Calculated properties

Q: What does r2SCAN give for a Ga atom (bonded to 4 O; 2.74 Å from the defect) at interstitial H (charge -1; as H on metal; nearest metals In at 1.7 Å, Ga at 2.3 Å, Ga at 2.7 Å, Ga at 2.9 Å and Ga at 3.0 Å) in indium gallium oxide (amorphous, 1 In per 5 Ga) (remark: not checked against measurements; a learned potential made the glass; usually not the lowest form at this charge; includes a lasting rearrangement of the glass; without the cell's charged background, about 0.2 eV higher per unit of positive charge; with the core hole its sign may differ)?
A: The initial-state Ga 1s binding energy relative to the average for gallium in the defect-free film is -0.37 eV and the initial-state Ga 1s core-level shift (CLS) from the same atom's binding energy in the pristine structure is 0.31 eV.

Q: What does RPBE//r2SCAN+rVV10 give for the reaction Fe(CH3)* + F* + CH4(g) → Fe(CH3)2* + HF(g) at a top Fe atom (originally bonded to 5 F) on 5-fold site on the FeF3(01-12) surface (1.33 nm² cell) (remark: not checked against measurements; a state may be metastable; its electronic state is in doubt)?
A: The energy change on ligand uptake is 2.13 eV.

Task: estimate the optB88-vdW//rev-vdW-DF2 result for the reaction Ru(dmbd)(CO)3* → Ru(CO)3* + dmbd* on Al-terminated RuAl(100) precovered with 22.3 Ru per nm² (1.61 nm² cell, dmbd: 2,3-dimethylbutadiene) (remark: the same calculation in rev-vdW-DF2 missed its lab check on clean surfaces' barriers; an adsorbed state may be short-lived; it may split as it lands; the surface itself rearranges; the layer rearranges into a higher form than its reference, and a lower one may exist; the search may have missed a lower arrangement of the layer; no saddle was found on the path).
Answer: Ea along the proposed path (from the adsorbed reactant) 0.23 eV

Q: What does LC-ωPBE-D3(BJ)/SMD//B3LYP-D4 give for the aqueous cleavage of the Ge-Ge bond of Ge(OGeH3)3-GeH3 (a cluster model of germanium under its native oxide) by F⁻ (3 further explicit waters, etchant at 1 mol/L, associative path) (remark: this method missed its lab check)?
A: The ΔG(separated reactants → reactant complex) at 25 °C is 36.0 kJ mol⁻¹, the activation free energy from the separated reactants to the first transition state (Ge–F bond formation) at 25 °C is 50.3 kJ mol⁻¹, the Gibbs free energy of the first intermediate (adduct) relative to the separated reactants at 25 °C is 44.4 kJ mol⁻¹, the free energy of intermediate 2, with the bond cleaved and a new group on the centre, relative to the isolated reactants at 25 °C is 145.4 kJ mol⁻¹, the G(Int3) − G(separated reactants) at 25 °C (Int3: bond cleaved, new group on the centre) is 136.9 kJ mol⁻¹ and the ΔG(TS4) vs. separated reactants (H transfer, 25 °C) is 137.3 kJ mol⁻¹.

Task: estimate the G0W0@ωB97X-D3(BJ)//ωB97X-D3(BJ) result for gaseous SnF4(OMe2) (name: (dimethyl ether)tetrafluorotin) (remark: not checked against measurements).
Answer: ionisation energy of occupied level 2, counted from the highest, degenerate levels grouped 14.2 eV, ionisation energy of occupied level 3, counted from the highest, degenerate levels grouped 14.2 eV, ionisation energy of occupied level 4, counted from the highest, degenerate levels grouped 14.5 eV, ionisation energy of occupied level 5, counted from the highest, degenerate levels grouped 14.6 eV, ionisation energy of occupied level 6, counted from the highest, degenerate levels grouped 14.9 eV and ionisation energy of occupied level 7, counted from the highest, degenerate levels grouped 15.5 eV

Task: estimate the r2SCAN+rVV10 result for the reaction Ge-O-H* + AlMe3 → Ge-O-AlMe2* + CH4 (next cycle's ligand exchange; following O-H* + GeCl4 → O-GeCl3* + HCl and then O-GeCl3* + H2O → O-GeCl2(OH)* + HCl and then O-GeCl2(OH)* + H2O → O-GeCl(OH)2* + HCl and then O-GeCl(OH)2* + H2O → O-Ge(OH)3* + HCl; the grafted Ge is bonded to one O of the surface) on α-cristobalite SiO2(101) slab with 4.9 single Si–OH groups per square nanometer of surface (1.63 nm² cell) (remark: this method missed its lab check on barriers).
Answer: energy barrier relative to the adsorbed reactants 0.53 eV, TS energy relative to isolated reactants -0.72 eV and ΔE‡_rev (adsorbed products → TS) 1.61 eV

Q: What does optB88-vdW//rev-vdW-DF2 give for the reaction Al(N(CH3)2)2Cl* → Al(N(CH3)2)Cl* + N(CH3)2* on Al/Cu-terminated θ-CuAl2(101) (remark: this method puts whole depositions too far uphill)?
A: The reaction energy with each species adsorbed separately is 0.20 eV.

Q: What does r2SCAN+rVV10 give for the etch step *Ga + *AsH2 + HCl(g) → *Ga-Cl + AsH3(g) (HCl turning AsH2 into AsH3, with its Cl going to Ga; once the site has reacted with 2 HCl) on clean (110) facet of In0.5Ga0.5As (1.46 nm² cell) (remark: the alloy is an ordered stand-in)?
A: The ΔZPE‡ (relative to the adsorbed state) is -0.05 eV, the change in zero-point energy from the separated reactants to the transition state is -0.04 eV, the ZPE correction to E_ads (before reaction) is 0.01 eV and the ΔE_ZPE (separated reactants → separated products) is 0.00 eV.

Task: estimate the rev-vdW-DF2 result for the CH3O adsorbate on Ru(10-15) precovered with ethylcyclopentadienyl at an areal density of 1.8 nm⁻² (1.69 nm² cell).
Answer: smallest bond length between O of the adsorbate and Ru of the surface 2.08 angstrom, d(C–H) in the adsorbate 1.10 angstrom and d(C–O) in the adsorbate 1.43 angstrom

Task: estimate the r2SCAN+rVV10 result for the band of the Sn-O stretch of OH bonded to Sn (one mode per cell) at the reacting site after the step O-SnMe3* + H2O → O-SnMe2(OH)* + CH4 (earlier: SnMe4 binds at O-H and loses Me as CH4) on amorphous InGaZnO4 with a surface OH density of 6.9 nm⁻² (1.2 nm² cell) (remark: not checked against measurements; one small patch, and a learned potential made the glass; the product may have lower forms).
Answer: IR intensity per cell with the field normal to the surface 0.0 km/mol

Q: What does HISS give for As on C's site next to interstitial H in C in Fd-3m (net spin 0 μB at charge +2 and 1 μB at charge +1) (remark: the pair isn't bound at some charges; from an extrapolated curve; such barriers missed their lab check, and real ones can be far lower)?
A: The classical electron-capture energy barrier from the crossing of the configuration-coordinate curves, initial charge +2 is 0.49 eV.

Q: What does r2SCAN+rVV10 on rev-vdW-DF2 geometries give for an ordered monolayer of the amine C18H39N (R-NH2 → RNH2*, R = octadecyl) on bare Cu(110) (4.46 molecules per nm², 2 per cell) (remark: not checked against measurements; a thicker slab binds a little more weakly)?
A: The monolayer formation energy per molecule from the uncoated substrate and the vapor (negative values favorable) is -2.41 eV.

Task: estimate the RPBE//rev-vdW-DF2 result for the reaction RhO(EtCp)* → RhO* + (EtCp)* on Rh(100) (remark: this method puts whole depositions too far uphill; a bond is so stretched that an adsorbate may be little more than its pieces).
Answer: reaction energy with each species adsorbed separately -0.39 eV

Q: What does r2SCAN give for an O atom (bonded to 4 Zn; 1.95 Å from the defect) at an O vacancy (charge +2; the missing O was bonded to 1 Ga and 2 Zn; nearest metals Zn at 2.1 Å, Zn at 2.1 Å, Ga at 2.5 Å, Zn at 2.9 Å and Zn at 3.3 Å) in amorphous Ga-Zn oxide (Ga:Zn = 1:2) (remark: not checked against measurements; a learned potential made the glass; includes a lasting rearrangement of the glass; without the cell's charged background, about 0.2 eV higher per unit of positive charge; with the core hole its sign may differ)?
A: The initial-state O 1s binding energy relative to the average for oxygen in the defect-free film is 0.26 eV and the initial-state O 1s core-level shift (CLS) from the same atom's binding energy in the pristine structure is 0.15 eV.

Q: What does HSE06 give for near-interfacial nitrogen vacancy in the Si2N2O/Si(001) system (3.3 Å into the amorphous Si2N2O from interface 1, at a site bonded to 3 Si) (remark: one site in one model)?
A: The total spin moment in charge state +1 is 0.00 μB and the d_min(Si–Si) across the vacancy, q = +1 is 2.70 angstrom.

Q: What does rev-vdW-DF2 give for an adsorbed Ir atom on N-covered Ir(111) (N coverage 3.9 nm⁻²) (1.03 nm² cell) (remark: this method missed its lab check on clean surfaces)?
A: The E_form relative to bulk Ir is 2.19 eV and the change in adsorbate binding energy from the clean surface (positive = weakened, negative = strengthened) is 0.36 eV.